Calculated properties

At the TM level, YMn2Si2 in I4/mmm shows a net moment of 0.72 μB/atom.

At the DFT-PBEsol level, the (110) facet of MnSn4Te5 in I4 (thickness t = 6.9 Å) (remark: not the ground state) shows a net moment of 0.50 μB/atom.

According to rMS-RPBEl, a (0001) film of CoPd (approximately 8 Å thick, {111} in cubic notation, with silver replacing the outermost palladium) has a net moment of 0.90 μB/atom.

According to DFT-r2SCAN, a sheet of CoS2O6F2 in P-3 (1 ML) has a net moment of 0.27 μB/atom.

According to r²SCAN+rVV10, BaMnP2S8 in P-3 has a net moment of 0.25 μB/atom.

At the DFT-PBEsol level, the (001) facet of GdLuO3 in Pnma (thickness t = 8.4 Å) shows a net moment of 1.40 μB/atom.

According to DFT-r2SCAN, the (001) facet of NiTi2O5 in Cmcm (thickness t = 9.8 Å) has a net moment of 0.25 μB/atom.

According to r²SCAN+rVV10, a sheet of alpha-TiCl3 in R-3 (2 layers thick) has a net moment of 0.25 μB/atom.

According to DFT-r2SCAN, a (110) film of GdCu (approx. thickness 12 Å, Mg instead of the outermost Cu) has a net moment of 3.85 μB/atom.

According to HSE03, AgCrP2S6 in P2/c (remark: not the ground state) has a net moment of 0.30 μB/atom.

At the DFT (LDA) level, the (010) surface of Sc2MnFeCGe2 in Cm (5.5 Å film) shows a net moment of 0.33 μB/atom.

According to r²SCAN+rVV10, the (001) facet of Hf3Cr2N5 in I4/mmm (thickness t = 10.9 Å) has a net moment of 0.61 μB/atom.

According to HISS, Rb2RhCo2S4 in Fmmm has a net moment of 0.33 μB/atom.

At the WC level, ZrCoHg in P-62m (remark: doubtful) shows a net moment of 0.02 μB/atom.

At the DFT-PBEsol level, V5RuFe4 in P4/mmm shows a net moment of 0.35 μB/atom.

According to DFT-HSE06, MgMn4ZnSe6 in Amm2 has a net moment of 1.67 μB/atom.